First-principles data

## gaseous P(CF3)3, name: tris(trifluoromethyl)phosphine
ωB97X-D3(BJ) results
centre-to-ligand P–C distance: 1.893 Å
C-P-C bond angle: 99 °